First-principles data

Task: estimate the r2SCAN+rVV10 result for Ga3N2Sb (R32).
Answer: orientationally averaged effective hole mass (harmonic average) 1.777 m_e

Task: estimate the r2SCAN result for SrTiIrAl (F-43m).
Answer: orientationally averaged effective hole mass (harmonic average) 0.521 m_e, elastic stiffness coefficient c11 172.7 GPa, elastic stiffness coefficient c12 85.03 GPa and elastic stiffness coefficient c44 -2.02 GPa

Q: What does r2SCAN+rVV10 give for Ag2PbC2O6 (P-3) (with the lattice vectors of CaAg2C2O6)?
A: The orientationally averaged effective hole mass (harmonic average) is 4.053 m_e.

Task: estimate the r2SCAN result for NbCsRb2O4 (I-42m) (sheared by +1.5% between the [001] and [100] axes) (remark: doubtful).
Answer: orientationally averaged effective hole mass (harmonic average) 2.972 m_e

Q: What does r2SCAN+rVV10 give for MgCaPF (P4/nmm) (remark: doubtful)?
A: The orientationally averaged effective hole mass (harmonic average) is 0.684 m_e.

Q: What does r2SCAN give for CdBeGeO4 (I-4)?
A: The orientationally averaged effective hole mass (harmonic average) is 1.886 m_e, the isotropic shear modulus μ (Hill approximation) is 47.92 GPa, the VRH Young's modulus is 125.2 GPa, the elastic stiffness coefficient c11 is 197.8 GPa and the elastic stiffness coefficient c12 is 98.80 GPa.

Q: What does r2SCAN give for YAuO2 (C2/m) (with the lattice vectors of AuBiO2) (remark: doubtful)?
A: The orientationally averaged effective hole mass (harmonic average) is 0.678 m_e.

Q: What does r2SCAN give for PtTiHfS6 (P3m1)?
A: The orientationally averaged effective hole mass (harmonic average) is 1.012 m_e.

Q: What does r2SCAN give for MgZn3O4 (Pmc21) (+4.5% shear strain between [010] and [001])?
A: The orientationally averaged effective hole mass (harmonic average) is 0.880 m_e, the strain energy is 3.155 meV/atom and the shear stress σ_s is 1.900 GPa.

Task: estimate the rVV10 result for C4H4TlI3N2 (P-1) (remark: doubtful).
Answer: orientationally averaged effective hole mass (harmonic average) 3.143 m_e

Q: What does PBEsol give for cubic TiBaO3 (-0.8% (001) biaxial strain) (remark: doubtful)?
A: The orientationally averaged effective hole mass (harmonic average) is 1.145 m_e.

Q: What does PBEsol give for ordered Li4Sn0.5Si0.5O4 (Amm2) (remark: doubtful)?
A: The orientationally averaged effective hole mass (harmonic average) is 5.825 m_e.

Q: What does r2SCAN+rVV10 give for C6Br4O6Ru2 (C2/m) (remark: doubtful)?
A: The orientationally averaged effective hole mass (harmonic average) is 5.112 m_e.

Task: estimate the HSE06 result for Cs2H2Te (C2/c) (remark: doubtful).
Answer: orientationally averaged effective hole mass (harmonic average) 2.326 m_e

Task: estimate the PBEsol result for MgCdZn3Se5 (Imm2).
Answer: orientationally averaged effective hole mass (harmonic average) 0.289 m_e

Task: estimate the TASK result for HfIn2Br5I (I4mm).
Answer: orientationally averaged effective hole mass (harmonic average) 0.875 m_e

Q: What does LDA give for Sc2Si4O11 (P-1) (uniaxial strain ∥ [100]: -0.8%) (remark: doubtful)?
A: The orientationally averaged effective hole mass (harmonic average) is 5.990 m_e.

Q: What does rVV10 give for monoclinic benzene (C6H6) (+3% (001) biaxial strain) (remark: doubtful)?
A: The orientationally averaged effective hole mass (harmonic average) is 2.577 m_e.

Q: What does rev-vdW-DF2 give for AsS2 (C2/m)?
A: The orientationally averaged effective hole mass (harmonic average) is 0.432 m_e.

Task: estimate the rev-vdW-DF2 result for ordered In0.75Ga0.25Se0.75S0.25 (Cm).
Answer: orientationally averaged effective hole mass (harmonic average) 0.138 m_e

Q: What does rVV10 give for CBr3F3Ge (C2/m) (at a pressure of 4 GPa) (remark: doubtful)?
A: The orientationally averaged effective hole mass (harmonic average) is 1.982 m_e.

Q: What does LDA give for ZrSr2O2S2 (I4/mmm)?
A: The orientationally averaged effective hole mass (harmonic average) is 0.467 m_e, the isotropic shear modulus μ (Hill approximation) is 59.34 GPa, the VRH Young's modulus is 148.2 GPa, the elastic stiffness coefficient c11 is 239.7 GPa and the elastic stiffness coefficient c12 is 82.24 GPa.

Q: What does rVV10 give for Ga2S3 (Cm) (remark: doubtful)?
A: The orientationally averaged effective hole mass (harmonic average) is 1.094 m_e.

Task: estimate the r2SCAN result for TiAlAgS4 (C2) (remark: doubtful).
Answer: orientationally averaged effective hole mass (harmonic average) 1.309 m_e

Q: What does r2SCAN+D3(BJ)-ATM give for Y4Ag4Se3STe4 (Pm) (+1.8% shear strain between [001] and [010])?
A: The orientationally averaged effective hole mass (harmonic average) is 0.705 m_e, the strain energy is 0.586 meV/atom and the shear stress σ_s is 0.389 GPa.

Task: estimate the r2SCAN result for BaNiO3 (P63mc) (remark: doubtful).
Answer: orientationally averaged effective hole mass (harmonic average) 2.061 m_e

Q: What does PBEsol give for N-Nb2O5 (+3% (100) biaxial strain)?
A: The orientationally averaged effective hole mass (harmonic average) is 8.786 m_e, the strain energy is 19.64 meV/atom and the mean in-plane stress σ_∥ (positive = tensile) is 7.413 GPa.

Q: What does r2SCAN+D3(BJ) give for C7BrF4N (Pna2_1) (at a pressure of 3 GPa)?
A: The orientationally averaged effective hole mass (harmonic average) is 2.315 m_e.

Task: estimate the PBEsol result for BeCd5S3Te3 (Cm).
Answer: orientationally averaged effective hole mass (harmonic average) 0.253 m_e

Task: estimate the TASK result for HgCdBeS3 (Cm).
Answer: orientationally averaged effective hole mass (harmonic average) 0.498 m_e

Q: What does MGGAC give for ordered Cd0.25Hg0.5Zn0.25Te (P-4m2)?
A: The orientationally averaged effective hole mass (harmonic average) is 0.226 m_e.

Task: estimate the r2SCAN+D3(BJ) result for octafluoronaphthalene (C10F8) (at a pressure of 1.5 GPa) (remark: doubtful).
Answer: orientationally averaged effective hole mass (harmonic average) 6.893 m_e